Calculated properties

Compound, Symmetry, Functional, Result
Mg3MnH7, No. 194, r²SCAN shifted to the HSE06 gap, RI (long-wavelength limit) 2.05; optical dielectric constant 4.22; refractive index at 589 nm 2.12; birefringence Δn at long wavelengths 0.026; double refraction for 589 nm light 0.033; νd 23
Ag2SiS3, No. 9, r²SCAN shifted to the HSE06 gap, RI (long-wavelength limit) 2.45; optical dielectric constant 5.98; refractive index at 589 nm 2.60; birefringence Δn at long wavelengths 0.064; double refraction for 589 nm light 0.071; absorption threshold for vertical transitions at α = 1 μm⁻¹ 2.76 eV
K3Sr2TaO6, No. 12, r²SCAN shifted to the HSE06 gap, RI (long-wavelength limit) 1.81; optical dielectric constant 3.28; refractive index at 589 nm 1.84; birefringence Δn at long wavelengths 0.034; double refraction for 589 nm light 0.036; νd 36
Cu3P4S3I3, No. 62, r²SCAN+rVV10 shifted to the HSE06 gap, RI (long-wavelength limit) 2.44; optical dielectric constant 5.94; refractive index at 589 nm 2.61; birefringence Δn at long wavelengths 0.131; double refraction for 589 nm light 0.183; absorption threshold for vertical transitions at α = 1 μm⁻¹ 2.84 eV